DFT results

Mn$_{6}$Fe$_{7}$(20$\bar{2}$5) surface [R$\bar{3}$m]
functional: r²SCAN
work function: 4.04 eV

LiHfPd [P4/nmm]
functional: r²SCAN
net moment: 0.00 μB per atom

orthorhombic perovskite lanthanum indium oxide
functional: r²SCAN
energy of formation: -2.80 eV per atom

popovite (Cu$_{5}$O$_{2}$(AsO$_{4}$)$_{2}$)
functional: r2SCAN+U+rVV10
shear modulus: 46 GPa
Young's modulus: 120 GPa